h-BN [P63/mmc], C on N's site next to a vacancy of N, at the measured lattice, charge +1, spin 1/2, about Cs symmetry, nucleus: B with 2 N at 1.43 to 1.44 Å and 1 C at 1.51 Å, 1.51 Å from the atom with the most spin | DD-PBE0 on HSE06 geometries | ¹¹B Fermi contact term A_iso: -20.3 MHz | ¹¹B anisotropic hyperfine constant b (A∥ = a + 2b): -1.77 MHz | ¹¹B nuclear quadrupole coupling eQV_zz/h: 4.20 MHz | atomic spin population (Voronoi partitioning): 0.027 electrons